## pyrochlore Cd₂Os₂O₇
r²SCAN and HSE06 results
strongest infrared line: 597 cm-1
strongest infrared line's intensity: 12124 km/mol
total infrared intensity: 18358 km/mol
highest polar longitudinal frequency: 770 cm-1

## FeTa₂F₁₂ (P1̄)
r²SCAN+U+rVV10 and HSE06 results
strongest infrared line: 555 cm-1
strongest infrared line's intensity: 939 km/mol
total infrared intensity: 4212 km/mol
highest polar longitudinal frequency: 741 cm-1